First-principles data

At the PBE+D3(BJ) level, trigonal Bi$_{4}$PbTe$_{7}$ (space group P$\bar{3}$m1, #164) shows a hole effective mass (harmonic mean over directions) of 0.079 m_0. According to DFT (PBE), cubic NaI (space group Fm$\bar{3}$m, #225) has a calculated lowest direct bandgap of 3.780 eV. Experiment gives it a band gap of 5.9 eV (rock salt, mostly low-temperature values). At the r2SCAN meta-GGA level, Ge4SSe7 (space group C2) (+0.5% biaxial strain in the (010) plane) shows a first-shell S bond distance (max.) of 2.246 Å and a lattice strain Δd/d$_{0}$ of the (010) planes of -0.258 %. At the DFT (PBE) level, Mg2PrNiAu (space group P4/nmm) shows a cell volume per atom of 21 Å³ per atom. According to r2SCAN meta-GGA, tetragonal SnLiCsN$_{2}$ (space group P$\bar{4}$m2, #115) (remark: doubtful) has a hole effective mass (harmonic mean over directions) of 1.592 m_0. According to DFT (PBE), cubic PtK$_{2}$Cl$_{6}$ (space group Fm$\bar{3}$m, #225) (constrained to the K$_{2}$PtBr$_{6}$ lattice) has an electron effective mass of 1.03 m_0. At the DFT-LDA level, orthorhombic Ta$_{4}$Si$_{3}$Ge (space group Pmmm, #47) shows an electronic density of states near the Fermi level (within about 0.2 eV) of 0.423 states/eV per atom. At the rev-vdW-DF2 level, hexagonal YCaNH$_{2}$ (space group P$\bar{6}$m2, #187) shows a formation energy of -0.4 eV atom⁻¹.